Simulation summary

| Crystal | Symmetry | Case | Functional | Result |
|---|---|---|---|---|
| AlGa5N6 | P31m, #157 | uniaxial strain ∥ [11-20]: +2% | PBE | calculated lowest direct bandgap 1.968 eV |
| ordered Mg0.75Cd0.25S | P-43m, #215 | ε_biax = -4.5% in the (111) plane | PBEsol | lowest optical phonon frequency at Γ (imaginary shown as negative) 65.95 cm⁻¹; average high-frequency dielectric constant 4.640; n_∞ (orientational average) 2.154; refractive index difference n_e − n_o 0.037 |
| AgNi | R-3m, #166 | uniaxial strain ∥ [0001]: +0.5% | PBEsol | unit cell dimension a 2.686 Å; lattice parameter c 13.02 Å; density 10.20 g cm⁻³; average nearest-neighbor distance ⟨d_NN⟩ 2.667 Å; shortest Ni–X distance (X in the first shell) 2.667 Å; longest Ni–X distance (X = first-shell neighbor) 2.686 Å |
| Sr2HfZrO6 | P4/mbm | - | PBEsol | electron band mass 0.67 m₀ |
| PdPtSe2S2 | - | 2D form, under an in-plane biaxial strain of +1.6% | AM05 | harmonic average of the effective mass of holes over crystal directions 1.744 m₀; strain energy per atom 5.821 meV per atom; mean in-plane 2D stress (positive = tensile) 2.137 N/m |
| B2NAs | P-3m1, #164 | - | vdW-DF-C09 | calculated VBM–CBM gap 0.00 eV |
| ordered Sn0.5Si0.5S2 | C2, #5 | - | PBEsol | density 2.856 g cm⁻³; average nearest-neighbor distance ⟨d_NN⟩ 2.200 Å; unit cell dimension a 5.609 Å; lattice constant b 11.09 Å; lattice parameter c 10.30 Å; angle between the a and c axes of the conventional cell 92.85 degrees |
| Fe2NO5 | I41/amd, #141 | - | PBEsol | calculated VBM–CBM gap 0.00 eV |